{"formula": "Cs2NaAs (cesium sodium arsenide)", "sg": "No. 194", "xc": "HSE06", "density [g/cm³]": 3.562, "mean distance to the nearest neighbour [Å]": 3.411, "lattice constant a [Å]": 5.394, "lattice constant c [Å]": 13.46, "mean distance from Cs to its 11 nearest neighbours [Å]": 3.942}
{"formula": "Sr3Al2As4 (strontium aluminum arsenide)", "sg": "No. 15", "xc": "HSE06", "density [g/cm³]": 4.220, "mean distance to the nearest neighbour [Å]": 2.678, "lattice constant a [Å]": 13.55, "lattice constant b [Å]": 10.47, "lattice constant c [Å]": 6.837, "β of the conventional cell [°]": 90.56, "observed": "density = 4.259 g/cm³ (monoclinic, 200 K, from X-ray cell)"}
{"formula": "Nb2Mn2Ni2AlGa", "sg": "No. 115", "xc": "r²SCAN", "density [g/cm³]": 8.044, "mean distance to the nearest neighbour [Å]": 2.574, "mean distance from Al to its 8 nearest neighbours [Å]": 2.572, "mean distance from Ga to its 8 nearest neighbours [Å]": 2.579}
{"formula": "Gd2S3-type Y2O3", "xc": "r²SCAN", "density [g/cm³]": 5.859, "mean distance to the nearest neighbour [Å]": 2.265, "lattice constant a [Å]": 5.974, "lattice constant b [Å]": 3.315, "lattice constant c [Å]": 12.93, "mean distance from Y to its 7 nearest neighbours [Å]": 2.369, "observed": "Y2O3 (cubic, Ia-3): density = 5.03 g/cm³ (X-ray density)"}